DFT results

| Compound | System | Method | Result |
|---|---|---|---|
| monoclinic (P21/c) Hf0.5Zr0.5O2 with Sc on 3.12% of the cation sites and Ta on 3.12% of the cation sites | stress-free, one quasi-random Hf15Zr15ScTaO64 cell | r2SCAN+rVV10 | lattice parameter β of the monoclinic cell 99.2 deg; unit-cell volume per cation site 34.50 Å3 |
| monoclinic (P21/c) HfO2 with Y on 3.12% of the cation sites and Nb on 3.12% of the cation sites | stress-free, one quasi-random Hf30YNbO64 cell | r2SCAN+rVV10 | lattice parameter β of the monoclinic cell 99.2 deg; unit-cell volume per cation site 34.33 Å3 |
| P21/c monoclinic phase of Hf0.5Zr0.5O2 with Ti dopants occupying 9.38% of cation sites | stress-free, one quasi-random Zr15Hf14Ti3O64 cell | r2SCAN+rVV10 | lattice parameter β of the monoclinic cell 99.3 deg; unit-cell volume per cation site 34.19 Å3 |
| Y-substituted m-phase HfO2 (P21/c) with an Y cation fraction of 6.25% and a compensating O-vacancy fraction of 1.56% | clamped to the polar phase's (001) plane at -2% biaxial strain, in its own lowest orientation, one quasi-random Hf30Y2O63 cell | r2SCAN+rVV10 | lattice parameter β of the monoclinic cell 97.9 deg; unit-cell volume per cation site 33.57 Å3; average in-plane stress (positive = tensile, negative = compressive) -9.9 GPa |